Calculated properties

rhombohedral BaBiO₃ (R3̄, #148), under +3.38% shear between [11̄00] and [0001] by PBEsol (remark: doubtful: the cells may differ in a second way, such as a distortion that only some of them made, so their differences needn't come from the stated change) => lowest zone-centre optic mode frequency (negative when imaginary) 42.39 cm^-1
AgFe₂Pd₃ (P4/mmm, #123) by r2SCAN => volume 15 Å3/atom